Calculated properties

| Crystal | System | Method | Remark | Result |
|---|---|---|---|---|
| dissociation step *CCHCHC(C)CHC → *CCHCHCCHC + *C on the (111) facet of Rh | - | rev-vdW-DF2 | the saddle has no imaginary mode on a rigid slab; the barrier may be too low, as DFT didn't follow the whole path | TS bond distance of the cleaving C–C bond 2.33 Å; net Bader charge of the adsorbate at the transition state -0.95 e; change in forward activation energy on including zero-point energy -0.06 eV |
| surface reaction cyclo[CCCHCHCHCHCHCH](ads) → CHCHCHCHCCCHCH(ads) on IrSi(011) with Si termination (b < a < c setting) | - | rev-vdW-DF2 | - | TS bond distance of the cleaving C–C bond 2.03 Å; imaginary frequency of the transition state (magnitude, rigid slab) 396 cm⁻¹; net Bader charge of the adsorbate at the transition state -1.55 e; change in forward activation energy on including zero-point energy -0.06 eV |
| surface reaction cyclo[C(CCH)CCHCHCHCH](ads) → cyclo[CCCHCHCHCH](ads) + CHC(ads) on Ru(10-15) | - | rev-vdW-DF2 | - | TS bond distance of the cleaving C–C bond 2.10 Å; imaginary frequency of the transition state (magnitude, rigid slab) 224 cm⁻¹; net Bader charge of the adsorbate at the transition state -1.33 e; change in forward activation energy on including zero-point energy -0.06 eV |
| the reaction chain-C6* → 2 CCC* on Si-terminated tetragonal MoSi2(112) | chain-C6: a chain of bare carbon atoms | rev-vdW-DF2 | - | TS bond distance of the cleaving C–C bond 2.64 Å; imaginary frequency of the transition state (magnitude, rigid slab) 260 cm⁻¹; net Bader charge of the adsorbate at the transition state -6.12 e; change in forward activation energy on including zero-point energy -0.11 eV |
| reaction chain-C6* → 2 CCC* on Ni-terminated δ-Ni2Si(100) (axes b < a < c) | chain-C6: a chain of bare carbon atoms | rev-vdW-DF2 | the surface itself rearranges; a much lower path may exist | TS bond distance of the cleaving C–C bond 1.79 Å; imaginary frequency of the transition state (magnitude, rigid slab) 404 cm⁻¹; net Bader charge of the adsorbate at the transition state -2.65 e; change in forward activation energy on including zero-point energy -0.04 eV |
| CCHCCHCO* → CHCCHC* + CO* on Ni(111) | - | rev-vdW-DF2 | - | TS bond distance of the cleaving C–C bond 1.71 Å; imaginary frequency of the transition state (magnitude, rigid slab) 324 cm⁻¹; net Bader charge of the adsorbate at the transition state -1.16 e; change in forward activation energy on including zero-point energy -0.09 eV |
| NCCN* → 2 CN* on Mo(110) | - | rev-vdW-DF2 | - | TS bond distance of the cleaving C–C bond 1.93 Å; imaginary frequency of the transition state (magnitude, rigid slab) 336 cm⁻¹; net Bader charge of the adsorbate at the transition state -2.35 e; change in forward activation energy on including zero-point energy -0.05 eV |
| *CHCHCHC → *CHCHC + *CH on the Si-terminated (110) facet of Mo3Si | - | rev-vdW-DF2 | - | TS bond distance of the cleaving C–C bond 2.03 Å; imaginary frequency of the transition state (magnitude, rigid slab) 426 cm⁻¹; net Bader charge of the adsorbate at the transition state -2.67 e; change in forward activation energy on including zero-point energy -0.08 eV |